With DFT-PBEsol, we obtain for MoTe8V2W [#25] (remark: doubtful) an electronic density of states near the Fermi level (within about 0.4 eV) of 0.534 states/eV per atom.
Calculations on Zr5Bi3P [P63/mcm] (on the lattice of Zr5Bi3As) with DFT-PBE yield an electronic density of states near the Fermi level (within about 0.4 eV) of 0.622 states/eV per atom.
Calculations on MgO5Sb2 [#63] with DFT-PBEsol yield a crystallographic density D_x of 5.151 g/cm³, an average nearest-neighbor distance of 2.052 Å, an a of 4.110 Å, a lattice parameter b of 10.21 Å, a unit cell dimension c of 10.69 Å and an avg. NN distance at the Sb site (6 neighbors) of 2.156 Å.
With DFT-r2SCAN, we obtain for Ge8Se3Te5 [Cm] a heat of formation of -0.08 eV/atom.
With PET-OMat-S (machine-learned potential), we obtain for AlAsGaSb [#160] (-2% biaxial strain in the (0001) plane) (remark: without LO-TO splitting) a highest-frequency Γ mode without LO–TO splitting of 350 cm-1.
Calculations on As2CdGe [#38] (-2% biaxial strain in the (001) plane) with DFT-PBE yield an electronic density of states near the Fermi level (within about 0.4 eV) of 0.274 states/eV per atom, an energy difference ΔE with respect to the unstrained lattice of 3.917 meV atom⁻¹ and a mean in-plane stress σ_∥ (positive = tensile) of -1.164 GPa.
Calculations on PtSn4Te10 [#164] (at 2 GPa) with DFT (LDA) yield an electronic density of states near the Fermi level (within about 0.4 eV) of 0.538 states/eV per atom.
With DFT-PBEsol, we obtain for beta-Ge3N4 (started as P63) a mean atomic volume of 12.4 Å3/atom.
With DFT-PBEsol, we obtain for rhombohedral B13C2 (at 8 GPa) a mean atomic volume of 7.1 Å3/atom.
Calculations on Cl3CsCu [#20] with BLYP+D3 (remark: doubtful: the gap is so narrow that the bands may be inverted) yield a conduction-band effective mass of 3.28 mₑ.
Calculations on CdZn2Se3 [P3m1] with DFT-PBE yield a mean atomic volume of 25.5 Å3/atom.
With SevenNet-l3i5 (machine-learned potential), we obtain for CdMn2Ni4Si [#166] a heat of formation of -0.22 eV/atom.